Within r2SCAN on r2SCAN+rVV10 geometries, the adsorbed product of the step O-H* + Sn(NMe2)4 → O-Sn(NMe2)3* + HNMe2 on α-cristobalite SiO2(101) with 4.9 single silanols per nm² (coverage 0.61 per nm²) (remark: the product may have lower forms) is found to have a shift of the vacuum level by the adsorbate (relative to the adsorbate-free surface) of -1.12 eV.